Nb1 O8 Ti3 in #10, (100) plane strained biaxially by -3% by r²SCAN+SOC (remark: doubtful) -> near-Fermi-level density of states (DOS, window half-width ≈ 0.4 eV) 0.265 states/eV per atom
MnP-type IrSi by DFT (r2SCAN) -> near-Fermi-level density of states (DOS, window half-width ≈ 0.4 eV) 0.361 states/eV per atom